crystal	space group	system	method	remark	result
NiSi₂	Fm-3m	-	RPBE + Boltzmann transport	the same calculation in r2SCAN missed its lab check	electron-phonon resistivity ρe-ph at T = 295 K 11.5 μΩ·cm; electron-phonon resistivity ρe-ph at T = 373 K 15.0 μΩ·cm; electron-phonon resistivity ρe-ph at T = 673 K 28.0 μΩ·cm
fcc Ca	Fm-3m	-	r2SCAN + Boltzmann transport with electron-phonon scattering	-	electron-phonon resistivity ρe-ph at T = 295 K 6.03 μΩ·cm; electron mean free path λ at 295 K, from the ρλ product and the phonon-limited resistivity 21.1 nm
TiBe	Pm-3m	-	r2SCAN + Boltzmann transport with electron-phonon scattering	this method missed its lab check	electron-phonon resistivity ρe-ph at T = 295 K 22.0 μΩ·cm; electron mean free path λ at 295 K, from the ρλ product and the phonon-limited resistivity 13.5 nm
alpha-MoSi2	I4/mmm	-	r2SCAN + Boltzmann transport	this method missed its lab check	phonon-limited electrical resistivity along a at 295 K 18.1 μΩ·cm; phonon-limited electrical resistivity along c at 295 K 12.2 μΩ·cm; ρph,avg at 295 K (average over directions) 15.6 μΩ·cm
Ti₂ZrO	Cmmm	cell edges c, a, b in order of increasing length	r2SCAN + Boltzmann transport with electron-phonon scattering	this method missed its lab check	phonon-limited electrical resistivity along a at 295 K 21.4 μΩ·cm; ρph along the b axis at 295 K 31.8 μΩ·cm; phonon-limited electrical resistivity along c at 295 K 38.8 μΩ·cm; phonon-limited electrical resistivity at 295 K from the direction-averaged conductivity 28.9 μΩ·cm; electron mean free path λ at 295 K, from the ρλ product and the phonon-limited resistivity 5.15 nm
epsilon-TiH2	I4/mmm	-	RPBE + Boltzmann transport with electron-phonon scattering	the same calculation in r2SCAN missed its lab check	phonon-limited electrical resistivity along a at 295 K 39.1 μΩ·cm; phonon-limited electrical resistivity along c at 295 K 39.0 μΩ·cm; phonon-limited electrical resistivity at 295 K from the direction-averaged conductivity 39.0 μΩ·cm; electron mean free path λ at 295 K, from the ρλ product and the phonon-limited resistivity 3.68 nm
D022 Pd₃Ta	I4/mmm	-	r2SCAN + Boltzmann transport	this method missed its lab check	phonon-limited electrical resistivity along a at 295 K 8.87 μΩ·cm; phonon-limited electrical resistivity along c at 295 K 12.3 μΩ·cm; ρph,avg at 295 K (average over directions) 9.78 μΩ·cm
GaMg₂Li	Fm-3m	-	RPBE + Boltzmann transport with electron-phonon scattering	the same calculation in r2SCAN missed its lab check	electron-phonon resistivity ρe-ph at T = 295 K 24.6 μΩ·cm; electron mean free path λ at 295 K, from the ρλ product and the phonon-limited resistivity 7.38 nm
B2 HgLu	-	-	r2SCAN + Boltzmann transport with electron-phonon scattering	this method missed its lab check	electron-phonon resistivity ρe-ph at T = 295 K 20.4 μΩ·cm; electron mean free path λ at 295 K, from the ρλ product and the phonon-limited resistivity 5.86 nm
CaAl₄	I4/mmm	-	RPBE + Boltzmann transport	the same calculation in r2SCAN missed its lab check	phonon-limited electrical resistivity along a at 295 K 19.4 μΩ·cm; phonon-limited electrical resistivity along c at 295 K 53.1 μΩ·cm; ρph,avg at 295 K (average over directions) 24.6 μΩ·cm
Al2Ti	Cmmm	with the a axis shorter than b	r2SCAN + Boltzmann transport	this method missed its lab check	phonon-limited electrical resistivity along a at 295 K 11.9 μΩ·cm; ρph along the b axis at 295 K 16.7 μΩ·cm; phonon-limited electrical resistivity along c at 295 K 22.0 μΩ·cm; ρph,avg at 295 K (average over directions) 15.9 μΩ·cm
L12 ZrRh3	Pm-3m	-	r2SCAN + Boltzmann transport with electron-phonon scattering	this method missed its lab check	electron-phonon resistivity ρe-ph at T = 295 K 11.7 μΩ·cm; electron mean free path λ at 295 K, from the ρλ product and the phonon-limited resistivity 6.26 nm
Ag₅Sr	P6/mmm	-	r2SCAN + Boltzmann transport	this method missed its lab check	phonon-limited electrical resistivity along a at 295 K 10.3 μΩ·cm; phonon-limited electrical resistivity along c at 295 K 4.59 μΩ·cm; ρph,avg at 295 K (average over directions) 7.27 μΩ·cm
hcp Tl	-	-	r2SCAN + Boltzmann transport with electron-phonon scattering	the phonons aren't converged	phonon-limited electrical resistivity along a at 295 K 22.9 μΩ·cm; phonon-limited electrical resistivity along c at 295 K 15.6 μΩ·cm; phonon-limited electrical resistivity at 295 K from the direction-averaged conductivity 19.8 μΩ·cm; electron mean free path λ at 295 K, from the ρλ product and the phonon-limited resistivity 5.72 nm
L12 InMg₃	-	-	r2SCAN + Boltzmann transport with electron-phonon scattering	this method missed its lab check	electron-phonon resistivity ρe-ph at T = 295 K 6.12 μΩ·cm; electron mean free path λ at 295 K, from the ρλ product and the phonon-limited resistivity 15.7 nm
PdCoO₂ delafossite	-	-	PBEsol + Boltzmann transport with electron-phonon scattering	the same calculation in r2SCAN missed its lab check; may not be converged	phonon-limited electrical resistivity along a at 295 K 2.97 μΩ·cm; phonon-limited electrical resistivity along c at 295 K 477 μΩ·cm; phonon-limited electrical resistivity at 295 K from the direction-averaged conductivity 4.44 μΩ·cm; electron mean free path λ at 295 K, from the ρλ product and the phonon-limited resistivity 44.8 nm
Al₂IrLi	Fm-3m	-	r2SCAN + SOC + Boltzmann transport	the same calculation in r2SCAN missed its lab check	electron-phonon resistivity ρe-ph at T = 295 K 11.1 μΩ·cm; electron-phonon resistivity ρe-ph at T = 373 K 14.5 μΩ·cm; electron-phonon resistivity ρe-ph at T = 673 K 27.0 μΩ·cm
bcc Rb	-	-	RPBE + Boltzmann transport with electron-phonon scattering	-	electron-phonon resistivity ρe-ph at T = 295 K 15.8 μΩ·cm; electron mean free path λ at 295 K, from the ρλ product and the phonon-limited resistivity 17.4 nm
Ta3B2	P4/mbm	-	r2SCAN + SOC + Boltzmann transport	the same calculation in r2SCAN missed its lab check	phonon-limited electrical resistivity along a at 295 K 12.0 μΩ·cm; phonon-limited electrical resistivity along c at 295 K 6.81 μΩ·cm; ρph,avg at 295 K (average over directions) 9.57 μΩ·cm
CsCl-type HgLi	Pm-3m	-	PBEsol + Boltzmann transport with electron-phonon scattering	the same calculation in r2SCAN missed its lab check	electron-phonon resistivity ρe-ph at T = 295 K 8.86 μΩ·cm; electron mean free path λ at 295 K, from the ρλ product and the phonon-limited resistivity 10.1 nm
CsCl-type OsSi	-	-	r2SCAN + Boltzmann transport with electron-phonon scattering	this method missed its lab check	electron-phonon resistivity ρe-ph at T = 295 K 4.51 μΩ·cm; electron mean free path λ at 295 K, from the ρλ product and the phonon-limited resistivity 35.7 nm
rock-salt LuS	Fm-3m	-	r2SCAN + Boltzmann transport with electron-phonon scattering	this method missed its lab check; the phonons aren't converged	electron-phonon resistivity ρe-ph at T = 295 K 26.2 μΩ·cm; electron mean free path λ at 295 K, from the ρλ product and the phonon-limited resistivity 3.56 nm
MgCu2-type ScAl₂	-	-	PBEsol + Boltzmann transport	the same calculation in r2SCAN missed its lab check	electron-phonon resistivity ρe-ph at T = 295 K 18.4 μΩ·cm; electron-phonon resistivity ρe-ph at T = 373 K 24.1 μΩ·cm; electron-phonon resistivity ρe-ph at T = 673 K 44.1 μΩ·cm
Cu₂ScSi₂	I4/mmm	-	r2SCAN + Boltzmann transport	this method missed its lab check	phonon-limited electrical resistivity along a at 295 K 9.29 μΩ·cm; phonon-limited electrical resistivity along c at 295 K 10.5 μΩ·cm; ρph,avg at 295 K (average over directions) 9.66 μΩ·cm
Cu3Au-type SnNi₃	-	-	RPBE + Boltzmann transport with electron-phonon scattering	the same calculation in r2SCAN missed its lab check	electron-phonon resistivity ρe-ph at T = 295 K 38.0 μΩ·cm; electron mean free path λ at 295 K, from the ρλ product and the phonon-limited resistivity 9.36 nm
ε-Ti2N	P42/mnm	-	RPBE + Boltzmann transport	the same calculation in r2SCAN missed its lab check	phonon-limited electrical resistivity along a at 295 K 38.2 μΩ·cm; phonon-limited electrical resistivity along c at 295 K 14.1 μΩ·cm; ρph,avg at 295 K (average over directions) 24.3 μΩ·cm
InAg₂Mg	Fm-3m	-	r2SCAN + Boltzmann transport	this method missed its lab check; the lattice has imaginary phonons at 295 K in one or more functionals	electron-phonon resistivity ρe-ph at T = 295 K 6.04 μΩ·cm; electron-phonon resistivity ρe-ph at T = 373 K 7.69 μΩ·cm; electron-phonon resistivity ρe-ph at T = 673 K 14.0 μΩ·cm
Ag₂Y	I4/mmm	-	PBEsol + Boltzmann transport with electron-phonon scattering	the same calculation in r2SCAN missed its lab check	phonon-limited electrical resistivity along a at 295 K 10.1 μΩ·cm; phonon-limited electrical resistivity along c at 295 K 11.4 μΩ·cm; phonon-limited electrical resistivity at 295 K from the direction-averaged conductivity 10.5 μΩ·cm; electron mean free path λ at 295 K, from the ρλ product and the phonon-limited resistivity 15.1 nm
AlAgLi₂	F-43m	-	r2SCAN + Boltzmann transport with electron-phonon scattering	this method missed its lab check	electron-phonon resistivity ρe-ph at T = 295 K 6.62 μΩ·cm; electron mean free path λ at 295 K, from the ρλ product and the phonon-limited resistivity 13.4 nm
NiAs-type SnCu	-	-	RPBE + Boltzmann transport	the same calculation in r2SCAN missed its lab check	phonon-limited electrical resistivity along a at 295 K 6.40 μΩ·cm; phonon-limited electrical resistivity along c at 295 K 8.70 μΩ·cm; ρph,avg at 295 K (average over directions) 7.02 μΩ·cm
L12 Rh₃Ti	-	-	RPBE + Boltzmann transport with electron-phonon scattering	the same calculation in r2SCAN missed its lab check	electron-phonon resistivity ρe-ph at T = 295 K 13.8 μΩ·cm; electron mean free path λ at 295 K, from the ρλ product and the phonon-limited resistivity 5.17 nm
fcc K	-	-	r2SCAN + Boltzmann transport with electron-phonon scattering	-	electron-phonon resistivity ρe-ph at T = 295 K 3.18 μΩ·cm; electron mean free path λ at 295 K, from the ρλ product and the phonon-limited resistivity 72.3 nm